Task: estimate the DFT (r2SCAN) result for Pt$_{2}$MnCa$_{2}$ (Immm).
Answer: incompressibility 83 GPa